At the PBE level, a sheet of ReSTe (remark: doubtful) shows a WF of 4.5 eV.
According to RPBE, a sheet of NdLaBr₄ has a WF of 4.0 eV.
According to PBE, a sheet of LuLaTe₆ (-2.4% in-plane biaxial strain) has a WF of 5.0 eV.
According to PBE, a sheet of ZrTiSe₄ (+1% in-plane biaxial strain) has a WF of 5.3 eV.
According to PBEsol, a sheet of SnCuO₂ (remark: doubtful) has a WF of 5.2 eV.
At the PBEsol level, a sheet of Ta2Nb2OSe7 (remark: doubtful) shows a WF of 4.8 eV.
According to LDA, a sheet of MoSeTe (on the lattice of HfSeTe) (remark: doubtful) has a WF of 5.1 eV.
According to PBE, a sheet of TaWS₄ has a WF of 5.8 eV.
According to PBE, a sheet of nickel monoxide (NiO) (-1% in-plane biaxial strain) has a WF of 4.8 eV.
At the LDA level, a sheet of Zr2Se3S (-3% biaxial strain in its plane) shows a WF of 5.5 eV.
According to r2SCAN+D3(BJ)-ATM, a sheet of SnSTe (remark: doubtful) has a WF of 5.7 eV.
At the PBE level, a sheet of PbSnSe₃ (uniaxially strained in-plane by +2.4%, normal to a shortest lattice vector) (remark: doubtful) shows a WF of 5.7 eV.
At the LDA level, a sheet of MoSnS4 (on the lattice of VSnS4) shows a WF of 5.7 eV.
According to PBEsol, a sheet of Ni₂SeTe (remark: doubtful) has a WF of 4.9 eV.
According to revPBE, a sheet of VHf₂S₆ has a WF of 5.9 eV.
According to r²SCAN, a sheet of Nb₂SeTe₃ (uniaxially strained by -0.8% along a shortest lattice vector) has a WF of 5.3 eV.
At the LDA level, a sheet of GeSb2S4 (+1.2% uniaxial strain in its plane, at right angles to a shortest lattice vector) (remark: doubtful) shows a WF of 5.4 eV.
According to PBEsol, a sheet of ferrous selenide (FeSe) (+0.8% in-plane biaxial strain) (remark: doubtful) has a WF of 4.4 eV.
According to PBE, a sheet of CoNbS₄ has a WF of 5.3 eV.
At the r²SCAN level, a sheet of Mo₂ReS₅Se (remark: doubtful) shows a WF of 4.1 eV.
At the rev-vdW-DF2 level, a sheet of TiMoTe₄ (uniaxially strained by +1% along a shortest lattice vector) (remark: doubtful) shows a WF of 5.1 eV.
At the PBEsol level, a sheet of VSn₂S₆ (+1% in-plane biaxial strain) shows a WF of 6.0 eV.
According to LDA, a sheet of HfSnS₂Se₂ (+3% in-plane biaxial strain) has a WF of 6.3 eV.
According to PBE, a sheet of CdFeBr₄ has a WF of 5.3 eV.
According to PBE, a sheet of HfSeTe has a WF of 4.9 eV.
At the PBE level, a sheet of NbSe2 shows a WF of 5.5 eV.
At the PBEsol level, a sheet of Hf₂VSe₆ (+1.2% in-plane biaxial strain) (remark: doubtful) shows a WF of 5.3 eV.
At the PBE level, a sheet of Re₂SSe₃ (remark: doubtful) shows a WF of 4.0 eV.
At the revPBE level, a sheet of ReSSe (remark: doubtful) shows a WF of 4.1 eV.
According to r²SCAN, a sheet of Mo₂ZrSe₆ (remark: doubtful) has a WF of 5.2 eV.
At the r²SCAN level, a sheet of HfNbSe₄ shows a WF of 5.1 eV.
According to LDA, a sheet of cupric bromide (CuBr₂) has a WF of 6.3 eV.